Calculations on a (-112) slab of (C3AsN3F8)3(C3AsN3IF7) (space group No. 1) with r2SCAN+rVV10 yield a surface energy of 0.12 J/m².

With DFT (r2SCAN), we obtain for the (105) surface of Ta7WSi16 (space group I4/mmm) a surface energy of 2.19 J/m².

With DFT (r2SCAN), we obtain for the Zr2GeSiSe2(001) surface (space group No. 115) a surface energy of 0.21 J/m².

Calculations on the ordered Sr0.5Ca0.5I2(310) surface (space group No. 19) with r2SCAN+rVV10 yield a surface energy of 0.31 J/m².

Calculations on the La4NiCd(100) surface (space group No. 216) (NM calculation) with DFT (r2SCAN) yield a surface energy of 0.88 J/m².

With DFT (r2SCAN), we obtain for the Ag2Cd2InV3O12(120) surface (space group No. 9) a surface energy of 0.71 J/m².

With DFT (r2SCAN), we obtain for the L12 scandium trialuminide(111) surface a surface energy of 1.35 J/m².

Calculations on the (010) surface of ScHf5Pd16Si7 (space group Pmm2) with DFT (r2SCAN) yield a surface energy of 1.84 J/m².

With r2SCAN+rVV10, we obtain for the (101) surface of Cu2MgI4 (space group I-42m) a surface energy of 0.22 J/m².

With r2SCAN+rVV10, we obtain for the (1-10) surface of Li2H4TeO6 (space group P1) (remark: may be polar) a surface energy of 0.69 J/m².

Calculations on the (0001) surface of PdTi8As4Te8 (space group R-3m) with DFT (r2SCAN) yield a surface energy of 0.18 J/m².

With r2SCAN+U, we obtain for the (12-1) surface of Cu3Ge2Nb2O12 (space group C2/m) (remark: may be polar) a surface energy of 1.30 J/m².